Simulation summary

crystal	system	method	remark	initial mean ICOHP of intact Ti–O backbonds, surface Ti later bonded to 1 added F [eV]	back-bond strength as mean ICOHP after modification, intact Ti–O bonds of surface Ti bonded to 1 added F [eV]
hydroxylated anatase TiO2(001), with 4.7 terminal OH per nm², after replacing 0.8 OH per nm² by F	1.28 nm² cell	r²SCAN+rVV10	from a provisional projection	-4.66	-4.76